First-principles data

GaSc2N3 [P-3m1], (10-10) surface, 10.9 Å film by GGA-PBE → ionization energy 4.3 eV
AlIn₂Sc₂N₅ [Imm2], (010) surface, 4.6 Å film by AM05 → ionization energy 3.9 eV
In2O3 [C2/m], (110) surface, 6.4 Å film by GGA-PBEsol → ionization energy 6.8 eV; vs measured: In2O3 (Ia-3): ionisation energy 8.15 eV
GaIn₂Sc₃N₆ [C2/m], (010) surface, 9.6 Å film by HSE → ionization energy 4.6 eV